Calculated properties

CoV(PO4)2 in P21/m by r2SCAN+U -> electron effective mass along the a axis 3.4 m_0
Y2MgMnC in P4/mmm by DFT-r2SCAN -> avg. Im ε_inter for λ from 800 to 2500 nm 30
Ba2Ta2O7 in Imma by DFT-r2SCAN -> bulk-to-shear modulus ratio 1.77, longitudinal wave speed c_L 5.99 km/s, shear wave velocity 3.40 km/s, Debye-averaged speed of sound 3.78 km/s, Debye characteristic temperature 458 K, κ_ph,min 1.2 W/m·K
SrCu8P4 in I4/m by DFT-r2SCAN -> wavelength of the reflectance dip 650 nm, reflectivity at the bottom of the spectral dip 38 %
LaAg3S3 in R-3 by DFT-r2SCAN -> elastic shear modulus 21.6 GPa, Young's modulus of elasticity 57.7 GPa, Poisson's ratio 0.34, volumetric mass density 5.78 g/cc, inverse volume compressibility 58.7 GPa, universal anisotropy index A^U 0.21
Zr2Sb in C2/m by DFT-r2SCAN -> reflectance at a wavelength of 450 nm 50 %, reflectance at a wavelength of 550 nm 52 %, reflectance at a wavelength of 633 nm 52 %, reflectance at a wavelength of 650 nm 52 %
YCuF6 in R-3 by DFT-r2SCAN -> nearest-neighbour bond length d(Cu–F) 1.88 Å, nearest-neighbour bond length d(Y–F) 2.18 Å
Ba6PdPtAu2 in R3 by DFT-r2SCAN -> Ba 5p electron count per atom (filled states) 6.0, DOS-weighted average of E − E_F over occupied Ba 5p states -14.23 eV, Pd 4d electron count per atom (filled states) 9.7, DOS-weighted average of E − E_F over occupied Pd 4d states -2.64 eV, Pt 5d electron count per atom (filled states) 9.5, DOS-weighted average of E − E_F over occupied Pt 5d states -2.85 eV
K2NaCrO4 in I-4 by r2SCAN+U -> modulus of the chromium nuclear quadrupole coupling e²Qq/h 27.9 MHz, highest pure quadrupole resonance frequency of chromium 14.0 MHz, EFG V_zz (O) 3.97 ×10²¹ V/m², η_Q(O) 0.69, modulus of the oxygen nuclear quadrupole coupling e²Qq/h 2.46 MHz, highest pure quadrupole resonance frequency of oxygen 0.685 MHz
PbRuCl6 in C2/m by r2SCAN+rVV10 shifted to the HSE06 gap -> n_b(589 nm) 2.23, principal refractive index at 589 nm (axis close to the bc-plane normal) 2.31, refractive index at 589 nm at 8° to the c axis 3.02
C3H5Cl3MnN2 in C2/c by DFT-HSE06 -> theoretical direct band gap 4.58 eV
Ti3VGa2N2 in P3m1 by DFT-r2SCAN -> net spin moment 0.00 μB per atom